Computed values

Crystal; Space group; System; Theory; Remark; Result
(101) face of alpha-cristobalite SiO2 carrying 4.9 hydroxyls per square nanometre as single silanols; -; "Si atom (in C3H7O2Si; bonded to O and 2 C, and to O of the surface) of the adsorbed product of the step O-SiMe2(NMe2)* + HCOOH → O-SiMe2(O2CH)* + HNMe2 (earlier: SiMe2(NMe2)2 binds at O-H and loses NMe2 as HNMe2), coverage 0.61 per nm²"; r²SCAN+rVV10; the product may have lower forms; "bond length Si-O 1.73 Å; bond length Si-C 1.84 Å; bond length Si-O (to the surface) 1.62 Å; height above the adsorbate-free surface's top heavy atom 1.6 Å"
fluorinated β-Ga2O3(010) with 11.6 F/nm²; -; reaction GaI2* + F* + HI(g) → GaI3* + HF(g) at a top Ga atom (originally bonded to 3 F and 2 O), 1.37 nm² cell; rev-vdW-DF2//r²SCAN+rVV10; "not checked against measurements; a state may be metastable; the surface is metastable, as it has a lower form"; reaction energy of the ligand's uptake -0.39 eV
amorphous In-Ga-Zn-O (In:Ga:Zn = 5:1:3); -; "Ga atom (bonded to 5 O; to 4 O without the defect; 3.51 Å from the defect) at interstitial H (charge -1; as a hydroxyl; nearest metals In at 2.5 Å, In at 2.6 Å, In at 2.6 Å, In at 2.7 Å and Zn at 3.4 Å)"; LAK on r²SCAN geometries; "such values missed their lab check; a learned potential made the glass; it may ionize in a larger cell; metals trap two of the electrons, and in HSE06 such forms are almost never as stable as charge +1; includes a lasting rearrangement of the glass"; quadrupole coupling C_Q of ⁷¹Ga -8.1 MHz
monoclinic (P21/c) Hf0.5Zr0.5O2 with Ga on 12.5% of the cation sites and compensating vacancies on 3.12% of the O sites; -; clamped to the polar phase's (111) plane at -2% biaxial strain, in its own lowest orientation, one quasi-random Hf14Zr14Ga4O62 cell; PBEsol; not checked against measurements; "mean static permittivity (at fixed strain) 20.7; static permittivity normal to the film (at fixed strain, with its long axis at about 55° to the film's normal, its twofold axis at about 55° to the film's normal and the normal within its acute angle) 20.9; mean optical permittivity 5.00; lowest principal static permittivity (at fixed strain) 16.6; middle principal static permittivity (at fixed strain) 20.5; highest principal static permittivity (at fixed strain) 25.1"
surface-bound Ni(PF3)2 on silicon-terminated NiSi2(111); -; -; rev-vdW-DF2; this method missed its lab check; formation energy (against Ni(s), HF(g), PH3(g) and H2(g)) -4.72 eV
the gas-phase reaction ZrCl(NH2)3 → Zr(NH2)3 + Cl; -; -; a collision-limit estimate on r²SCAN-D4//PBE0-D3(BJ); not checked against measurements; "log10 of an upper bound on the high-pressure rate constant in s⁻¹ (200 °C) -39.3; log10 of an upper bound on the high-pressure rate constant in s⁻¹ (300 °C) -29.6; log10 of an upper bound on the high-pressure rate constant in s⁻¹ (400 °C) -22.7"
amorphous In-Ga-Zn oxide (In:Ga:Zn = 3:1:2); -; "Zn atom (bonded to 4 O; 3.82 Å from the defect) at an O vacancy holding one H (charge +1; as H on metal; the missing O was bonded to 2 In and 2 Zn; nearest metals Zn at 1.8 Å, In at 2.1 Å, In at 2.5 Å, Zn at 2.6 Å and In at 3.1 Å)"; r2SCAN; "not checked against measurements; a learned potential made the glass; without the cell's charged background, about 0.2 eV higher per unit of positive charge; with the core hole its sign may differ"; "initial-state Zn 1s binding-energy shift (relative to its element's mean in the defect-free film) 0.14 eV; initial-state Zn 1s binding-energy shift (relative to the same atom without the defect) -0.06 eV"
gaseous RuF3(NH2); -; name: amidotrifluororuthenium; ωB97X-D3(BJ); a ground state's spin is unsure; "Hirshfeld charge on the Ru atom 0.87 e; least positive Hirshfeld charge on one F atom -0.33 e; most positive Hirshfeld charge on one F atom -0.28 e; Hirshfeld charge on the amido ligand 0.01 e; Hirshfeld spin population on the Ru atom 2.95; lowest Hirshfeld spin population on one F atom 0.15"
Ni2Si; Pnma; (001) surface, outer planes as cut: Ni/Si/Ni/Ni at depths of 0.0/0.4/1.0/1.7 Å, axes: 5.0 × 3.7 × 7.0 Å; RPBE//rev-vdW-DF2; not checked against measurements; surface energy 1.76 J/m2
polar orthorhombic (Pca21) HfO2 with Ba on 3.12% of the cation sites and compensating vacancies on 1.56% of the O sites; -; stress-free, one quasi-random Hf31BaO63 cell, lowest unconstrained path found for polarization reversal in 32 formula units; LDA; not checked against measurements; switching barrier 53.8 meV per formula unit
gaseous Si(NCO)⁻; -; triplet, anion of: (isocyanato)silicon; r²SCAN-D4//ωB97X-D3(BJ); the singlet is spin-contaminated, so the true gap is probably about twice this; electronic energy of the singlet relative to the triplet 0.18 eV
amorphous InGaZnO4; -; "O atom (bonded to 1 In, 2 Ga and 1 Zn; 3.11 Å from the defect) at an O vacancy (charge 0; the missing O was bonded to 3 In and 1 Ga; nearest metals In at 1.9 Å, In at 2.0 Å, In at 2.5 Å, Ga at 2.5 Å and Ga at 2.9 Å)"; r2SCAN; "not checked against measurements; a learned potential made the glass; with the core hole its sign may differ"; "initial-state O 1s binding-energy shift (relative to its element's mean in the defect-free film) 0.91 eV; initial-state O 1s binding-energy shift (relative to the same atom without the defect) -0.08 eV"
dissociative attachment process e + SiHFBr2 → F⁻ + SiHBr2 in the gas phase; -; -; ωB97M-V//ωB97X-D3(BJ); not checked against measurements; thermochemical threshold energy at 0 K 3.19 eV
graphene-supported single Au adatom; -; -; rev-vdW-DF2; the same calculation in r2SCAN+rVV10 missed its lab check on barriers; hopping diffusion barrier in the easiest direction 0.033 eV
dissociation of Rh(cyclo[C(CHCH3)CHCHCHCH])(CHD)* into Rh(CHD)* and cyclo[C(CHCH3)CHCHCHCH]* on the Rh(211) surface; -; chd: 1,3-cyclohexadiene; rev-vdW-DF2; this method missed its lab check; activation barrier from the adsorbed reactant 0.35 eV
NH2 adsorbed on Ru(0001) precovered with 1.9 chd per nm²; -; 1.59 nm² cell, chd: 1,3-cyclohexadiene; r²SCAN+rVV10//rev-vdW-DF2; the same calculation in rev-vdW-DF2 missed its lab check on clean surfaces; formation energy (against NH3(g) and H2(g)) -0.60 eV
SiCl4 on the fluorinated rutile GeO2(110) surface carrying 5.6 terminal and 5.6 bridging F atoms per nm²; -; coverage 0.93 per nm², intact; HSE06-D3//r²SCAN+rVV10; "not checked against measurements; depends on the slab's thickness"; adsorption energy (negative if bound) -0.45 eV
Σ9 (111)/(-1-15)[1-10] asymmetric tilt grain boundary in rock-salt TiC; -; -; r2SCAN; not checked against measurements; "work of separation to the crystal's plain, relaxed faces 6.77 J/m²; work of cleaving the perfect crystal on the boundary's planes 8.97 J/m²"
bare Si(100), with buckled dimers (p(2×2)); -; "N atom (bonded to 2 C and Si, and to Si of the surface; one of 2 alike) of intact adsorbed SiH2(NMe2)2, coverage 0.85 per nm²"; HSE06 ΔSCF on r²SCAN+rVV10 geometries; "not checked against measurements; partly dissociated, with a bond stretched by over 18%"; core-level N 1s binding-energy shift (relative to N bonded to 2 C and Si in gaseous SiH2(NMe2)2) 0.37 eV
first transition state in the aqueous oxidation of the Si-C bond of Si(OH)3-CH2SiH3 (a cluster model of SiC or SiCO) by HO2⁻; -; "3 further explicit waters, etchant at 1 mol/L, multistep oxidation; at this point: Si-O forms"; B3LYP-D4/C-PCM; -; "Si-C distance (bond to the leaving group) 1.866 Å; magnitude of the imaginary frequency 118 cm-1; Si-O distance (forming bond) 2.370 Å; angle between the forming bond and the bond to the leaving group 79 degrees"
O_i defect in a TiN(001)/a-Ta2O5/TiN(001) capacitor stack with an added O areal density of 5.2 nm⁻²; -; 1.8 Å from the electrode's outer plane at interface 2, 8.6×10¹³ per cm²; r2SCAN; "one site in one model; includes another atom's leaving its site"; "number of Bader electrons that the electrode gains from the defect -1.36; length of the O atom's shortest bond, to Ti 1.81 Å; Bader charge of the O atom -1.04 e"
Zn and Hf co-doped wurtzite AlN (12.5% and 12.5% of cation sites, respectively); -; stress-free, one quasi-random Al36Zn6Hf6N48 cell, uniform polarization reversal through the layered hexagonal structure; HSE06 on r²SCAN+rVV10 geometries; not checked against measurements; switching barrier 163.5 meV per formula unit
Si-Si bond cleavage in SiH2(OH)-SiH2OH (a cluster model of silicon) by HF in aqueous solution; -; 3 further explicit waters, etchant at 1 mol/L, associative path; r²SCAN-D4/SMD//B3LYP-D4; this method missed its lab check; Gibbs energy of the product complex relative to the separated reactants (25 °C) -112.3 kJ/mol
N in-diffusion at Ni/Si-terminated NiSi(111); -; axes b < a < c, the most weakly bound atom of an adsorbed layer of 5.2 N atoms/nm² (4 per cell), with the others left on the surface, from its most stable site on the surface to that up to 2.15 Å deep; r²SCAN+rVV10 + harmonic transition-state theory on rescaled rev-vdW-DF2 geometries and vibrations; "not checked against measurements; the layer reconstructs the surface, and other reconstructions may be lower"; "log10 of the rate constant in s⁻¹ (200 °C) -11.2; log10 of the rate constant in s⁻¹ (300 °C) -7.0; log10 of the rate constant in s⁻¹ (400 °C) -4.0"